Calculated properties

| compound | symmetry | functional | result |
|---|---|---|---|
| tetragonal Al₂CoV | P4/mmm, tetragonal | r²SCAN | interband ε2 (3 eV) 11; interband ε2 (5 eV) 7.7 |
| orthorhombic ordered Hg₀.₅Zn₀.₅Se | Pmn2₁, orthorhombic | r2SCAN+rVV10 | elastic constant (C11) 86.7 GPa; elastic constant (C12) 33.6 GPa; elastic constant (C13) 50.2 GPa; elastic constant (C22) 96.6 GPa; elastic constant (C23) 52.4 GPa; elastic constant (C33) 74.6 GPa |
| Rb3LiPu2S6 | C2/m | r2SCAN+rVV10 | formation energy -1.69 eV per atom |
| tetragonal BiCa₄OPt | I4mm, tetragonal | r2SCAN+rVV10 | absorption of a small sphere in water (400 to 700 nm) 9.1 μm²/μm³; absorption of a small sphere in water (700 to 1350 nm) 7.0 μm²/μm³ |